DFT results

At the Boltzmann equation in r2SCAN+U level, triclinic AgCoF6 (P-1, no. 2) (temperature: 550) shows an average frequency-normalised phonon broadening at 550 K from r2SCAN+U Boltzmann transport calculations of 7.80 % and a coherence fraction κ_C/κ_L at 550 K (r2SCAN+U, BTE) of 21.06 %.